DFT results

We ran PBE on thallium nickel fluoride (TlNiF3) [P6_3/mmc] and found that its volume is 16.8 Å³ per atom.

We ran HSE06 on sodium yttrium carbonate [R3m] and found that its energy of formation is -2.13 eV per atom.

When lithium gallium silicide (Li7GaSi2) [Amm2] is calculated with derived from the RPA on formation and cohesion (on PBEsol's orbitals), the formation energy per Li atom by the RPA is -0.39 eV.

When BaZn(CO3)F2 [P6_3/m] (no spin) is calculated with r2SCAN+rVV10, the bulk modulus is 77 GPa.

When potassium fluorozirconate [C2/c] is calculated with HSE06, the computed least direct gap is 8.04 eV.

We ran PBE on molybdenum dioxide [R3m] and found that its net moment is 0.00 μB per atom.

When barium lanthanum cobalt arsenide (BaLaCo4As4) [P4/mmm] is calculated with r2SCAN (remark: the magnetic order is undecided), the largest atomic moment is 0.99 μB, the magnetisation is 0.00 T, the size of the spin polarisation at Fermi level is 0.0 % and the lead of parallel spins over the best other order is -1 meV per magnetic atom.

We ran r2SCAN on Li2Cu2TeO6 [C2/m] and found that its energy of formation is -1.33 eV per atom.